Simulation summary

Task: estimate the rev-vdW-DF2 result for the Ir(CH₂CHCH₂)₂ + H → Ir(CH₂CHCH₂) + CH₃CHCH₂ reaction with all species adsorbed on Ir(111) (remark: this method puts whole depositions too far uphill).
Answer: reaction energy with each species adsorbed separately 0.20 eV

Task: estimate the rev-vdW-DF2 result for CH₂C(ads) → CH₂(ads) + C(ads) on Mo(321) (remark: not checked against measurements).
Answer: reaction energy with each species adsorbed separately 0.25 eV

Task: estimate the RPBE//rev-vdW-DF2 result for the reaction (CH3)3CNH2* → CH3C(CH3)CH3* + NH2* on N/Ti-terminated TiN(100) (remark: not checked against measurements).
Answer: reaction energy with each species adsorbed separately 0.48 eV

Q: What does rev-vdW-DF2//r2SCAN+rVV10 give for the etch step (*O)3Si(CH3) + HCl(g) → (*O)2SiCl(CH3) + *OH (HCl breaking the Si-O back bond) on amorphous SiO₂ with a surface Si-CH₃ density of 4.1 nm⁻² (at the Si atom initially coordinated to three O at 1.62, 1.64 and 1.67 Å and one C at 1.85 Å, breaking the 1.62 Å bond, 1.45 nm² supercell) (remark: not checked against measurements; may include the release of crowding strain; one patch of a glass that a learned potential made; one site of one small amorphous model)?
A: The E(product) − E(separated reactants) is 0.55 eV.

Q: What does rev-vdW-DF2 give for amidinate transfer from Al(Me-amd)I* to the Al/Sc-terminated Al₃Sc(111) surface to give AlI* and Me-amd* (Me-amd: N,N'-dimethylacetamidinate) (remark: this method puts whole depositions too far uphill)?
A: The reaction energy with each species adsorbed separately is 0.20 eV.

Task: estimate the optB88-vdW//rev-vdW-DF2 result for the reaction N(CH3)2* → CH3NCH2* + H* on Si-terminated IrSi(011) (axes b < a < c) (remark: not checked against measurements).
Answer: reaction energy with each species adsorbed separately 0.44 eV

Q: What does r2SCAN+rVV10//rev-vdW-DF2 give for the elementary step CH₃CC* + * → CH₂CC* + H* on Ru(101̄1) (remark: not checked against measurements)?
A: The reaction energy with each species adsorbed separately is -0.19 eV.

Q: What does r2SCAN+rVV10 give for the reaction O-H* + HfCp(NMe2)3 → O-Hf(C5H5)(NMe2)2* + HNMe2 (first ligand exchange) on hydroxylated monoclinic HfO2(-111), with 2.3 terminal OH and 2.3 bridging OH per nm² (1.31 nm² cell) (remark: not checked against measurements; other bonds change too)?
A: The energy of reaction between isolated reactants and isolated products is -2.65 eV and the energy change from separated reactants to products still adsorbed on the surface is -2.39 eV.